First-principles data

r²SCAN run on Zr2PdSb3 [P-4m2] finished: DOS near E_F (about ±0.4 eV) = 0.487 states/eV per atom
r²SCAN run on Ta3NbCo8 [P-4m2], Zr substituting for Ta (next to 12 Co and 4 Ta), 1 in 6 finished: DOS near E_F (about ±0.4 eV) = 0.998 states/eV per atom, electron spin polarization in an energy window around E_F = 1.47 %, cell spin magnetic moment = 23.98 μ_B, maximum atom-resolved spin moment = 1.509 μ_B